DFT results

Compound & Symmetry & System & Functional & Result \\
\hline
WP$_2$ (tungsten diphosphide) & C2/m & -1% biaxial strain in the (100) plane & PET-OMat-S (machine-learned potential) & E(ε) − E(0) 2.951 meV/atom; half-trace of the in-plane stress tensor (compression negative) -3.247 GPa \\
h-boron nitride & - & +1% uniaxial strain along [0001] & r2SCAN+rVV10 & E(ε) − E(0) -0.223 meV/atom; tension-positive uniaxial stress 0.361 GPa \\
GeSn$_2$N$_4$ & P2$_1$/m & -2% uniaxial strain along [001] & AM05 & E(ε) − E(0) 1.699 meV/atom; tension-positive uniaxial stress -1.764 GPa \\
alpha-quartz SiO2 & P3221 & +2% uniaxial strain along [1-100] & non-SCC DFTB (tight binding) & E(ε) − E(0) 0.976 meV/atom; tension-positive uniaxial stress 1.289 GPa \\